Calculated properties

Crystal; Space group; Theory; Bulk modulus B_0 [GPa]
TiTaNi4; #216; EAM (force field); 165
L12 TaCo3; -; PBE; 252
Li2LaAl; #225; MACE-MPA-0 (machine-learned potential); 51
ordered Sc0.8Ga0.2N; #166; SevenNet-l3i5+D3(BJ) (machine-learned potential); 208